PET-OMat-S (machine-learned potential) run on Ge4Sn in No. 119 finished: compression modulus = 51 GPa